Q: What does r²SCAN+rVV10 give for Mg3ZnS4 (P-43m)?
A: The density is 2.56 g/cm³, the energy above competing phases is 54 meV/atom and the cohesive energy is 3.89 eV/atom.

Task: estimate the r2SCAN meta-GGA result for PrCrGe3 (P6_3/mmc).
Answer: density 7.00 g/cm³, energy above competing phases 46 meV/atom and states at Fermi level 0.24 per eV per atom

Q: What does r2SCAN meta-GGA give for MnGe (P213)?
A: The density is 7.38 g/cm³, the energy above competing phases is 88 meV/atom, the cohesive energy is 3.62 eV/atom and the states at Fermi level is 0.42 per eV per atom.

Q: What does r²SCAN+rVV10 give for Cd3W(H2PO3)8·4H2O (P1)?
A: The density is 3.22 g/cm³, the energy above competing phases is 87 meV/atom and the cohesive energy is 4.16 eV/atom.

Experiment gives CdSnP2 (I-42d) a density of 4.85 g/cm³ (chalcopyrite, 298 K, X-ray).
Q: What does r²SCAN+rVV10 give for chalcopyrite CdSnP2 (I-42d)?
A: The density is 4.82 g/cm³, the energy above competing phases is -31 meV/atom and the cohesive energy is 3.14 eV/atom.

Task: estimate the r²SCANh result for Mg16S15Br (I-43m).
Answer: density 2.14 g/cm³ and energy above competing phases 93 meV/atom

Q: What does r2SCAN meta-GGA give for TbTa2Os2 (I4/mmm)?
A: The density is 14.72 g/cm³, the energy above competing phases is 6 meV/atom and the states at Fermi level is 0.52 per eV per atom.

Task: estimate the r2SCAN meta-GGA result for CrTe8Se7O32 (P1).
Answer: density 4.71 g/cm³, energy above competing phases 41 meV/atom and cohesive energy 3.67 eV/atom

Q: What does r2SCAN meta-GGA give for PdPt15Si24 (P3m1)?
A: The density is 9.68 g/cm³, the energy above competing phases is 27 meV/atom, the cohesive energy is 5.55 eV/atom and the states at Fermi level is 0.24 per eV per atom.

Measurements on NaCl (halite, Fm-3m) find a density of 2.16 g/cm³ (298 K). Measurements on NaCl (rock-salt, Fm-3m) find a cohesive energy of 3.4 eV per atom.
Task: estimate the r2SCAN meta-GGA result for NaCl (P63/mmc).
Answer: density 1.80 g/cm³, energy above competing phases 59 meV/atom and cohesive energy 3.23 eV/atom

Q: What does r2SCAN meta-GGA give for TmCoSi2 (Cmcm)?
A: The density is 7.56 g/cm³, the energy above competing phases is 6 meV/atom and the states at Fermi level is 0.42 per eV per atom.

Q: What does r2SCAN meta-GGA give for MgCuZn (Imma)?
A: The density is 5.71 g/cm³, the energy above competing phases is -19 meV/atom, the cohesive energy is 2.57 eV/atom and the states at Fermi level is 0.23 per eV per atom.

Q: What does r2SCAN meta-GGA give for Pd8C (Fm-3m)?
A: The density is 11.22 g/cm³, the cohesive energy is 4.43 eV/atom and the states at Fermi level is 0.613 per eV per atom.

Measurements on FeVO4 (P-1) find a density of 3650 kg/m³, or 3.65 g/cm³.
Task: estimate the r²SCAN+U result for wolframite-type FeVO4 (P2/c).
Answer: density 4.76 g/cm³ and energy above competing phases 31 meV/atom

Q: What does r²SCAN+rVV10 give for Ba4InSbO8 (Cmmm)?
A: The density is 6.60 g/cm³, the energy above competing phases is -52 meV/atom and the cohesive energy is 5.27 eV/atom.

When Nb2N (hexagonal close-packed, P63/mmc) is measured, the density is 8.31 g/cm³.
Task: estimate the r2SCAN meta-GGA result for niobium subnitride (Pnma) (treated as non-magnetic).
Answer: density 8.18 g/cm³, cohesive energy 6.86 eV/atom and states at Fermi level 0.475 per eV per atom